Bi2S2Se (Immm) | DFT (PBEsol) | cell volume per atom: 29 Å³ per atom
AgPbAsS3 (P21/c) | HSE06 hybrid DFT | minimum nearest-neighbour distance: 2.249 Å